Formula & Space group & System & experimental value & Theory & Remark & Result \\
\hline
Sc5Sb4Se & I4/m & - & - & DFT-r2SCAN & - & formation energy -1.3 eV per atom \\
C$_{6}$H$_{4}$S$_{4}$ & No. 14 & 1.5 GPa & - & DFT (LDA) & - & theoretical smallest direct gap 1.049 eV \\
MgBa$_{2}$Sb$_{2}$ & No. 164 & - & - & HSE06+SOC & doubtful: the k-points may have missed a band edge, or a crossing of bands & theoretical smallest direct gap 0.239 eV \\
C$_{4}$H$_{3}$IN$_{2}$ & No. 62 & - & - & PET-MAD-S 1.6+D3(BJ) (machine-learned potential) & - & lowest optical phonon at the zone centre (negative if imaginary) 28.46 cm⁻¹ \\
Ni$_{5}$CuAg$_{2}$Ru$_{4}$ & No. 8 & Cm chemical order, 22% hetero-pairs & - & DFT-r2SCAN & - & formation energy 0.4 eV per atom \\
CoLiC$_{4}$O$_{4}$ & No. 119 & - & - & BEEF-vdW & - & hole mass (harmonic mean over directions) 2.749 m_e \\
AlInScMg & No. 47 & - & - & SCAN+rVV10 & - & volume 20 Å³ per atom \\
In$_{4}$HgP$_{4}$Te & No. 160 & - & - & r²SCANh+SOC & - & theoretical smallest direct gap 0.260 eV \\
Hf$_{2}$Pb$_{3}$S$_{7}$ & No. 139 & - & - & SCAN+rVV10 & doubtful: the result may have an error that comes from the set-up or the analysis & mean electron effective mass 0.30 electron masses \\
C$_{10}$H$_{4}$Br$_{4}$N$_{2}$ & No. 9 & 6 GPa & - & r²SCAN+D3(BJ) & - & lowest optical phonon at the zone centre (negative if imaginary) 53.01 cm⁻¹ \\
SrCd5Se6 & C2/m & - & - & DFT-r2SCAN & - & theoretical band gap 1.0 eV \\
BSiSbN$_{4}$ & No. 146 & - & - & DD-RSH-CAM & - & theoretical smallest direct gap 5.294 eV \\
ZnPb$_{2}$MgS$_{4}$ & No. 82 & 3 GPa & - & DFT-HSE06 & - & theoretical smallest direct gap 2.261 eV \\
Al$_{5}$NiRu$_{4}$ & No. 12 & - & - & DFT-PBEsol & - & density of states within about 0.2 eV of the Fermi level 0.539 states/eV per atom; shear modulus (Hill average) 114.9 GPa; Young's modulus (Hill average) 291.4 GPa; Poisson's ratio (Hill average) 0.268; longitudinal speed of sound in a polycrystal 6.865 km/s; transverse speed of sound in a polycrystal 3.864 km/s \\
Co4Rh & I4/m & - & - & LAK & - & net magnetic moment 1.7 μB per atom \\
Zn$_{2}$SnCdTe$_{4}$ & No. 12 & - & - & DFT-PBEsol & - & density of states within about 0.2 eV of the Fermi level 0.170 states/eV per atom \\
CuAg & No. 11 & -0.75% axial strain in the [001] direction & unstrained CuAg (amorphous): density = 9.75 g/cm³ (metallic glass) & DFT-r2SCAN & - & lattice constant a 6.868 Å; lattice constant b 2.806 Å; lattice constant c 6.881 Å; density 9.863 g/cm³; mean distance to the nearest neighbour 2.579 Å; shortest distance from Cu to its first shell of neighbours 2.499 Å \\
AlRu$_{5}$Ta$_{4}$ & No. 123 & - & - & vdW-DF-cx & - & density of states within about 0.2 eV of the Fermi level 0.756 states/eV per atom \\
In2Al6As7Sb & P3m1 & - & - & rSCAN & doubtful: it includes the strain energy of another functional's geometry & formation energy -0.5 eV per atom \\
Ba2SOCl2 & C2 & - & - & HSE12s & - & theoretical band gap 3.6 eV \\
Al$_{2}$B$_{4}$PAs$_{5}$ & No. 8 & - & - & r²SCAN0 & - & theoretical band gap 2.0 eV \\
NiNa$_{2}$S$_{2}$ & No. 72 & - & - & PET-OMat-S (machine-learned potential) & not the ground state & formation energy -0.7 eV per atom \\
NiAs-type BeSe & - & 2 GPa & - & DFT-HSE06 & - & mean electron effective mass 0.38 electron masses \\
C$_{4}$H$_{6}$Te$_{4}$ & No. 14 & - & - & r²SCAN+D3(BJ) & - & density 4.426 g/cm³; mean distance to the nearest neighbour 1.417 Å; lattice constant a 3.481 Å; lattice constant b 13.58 Å; lattice constant c 9.032 Å; β of the conventional cell 97.15 ° \\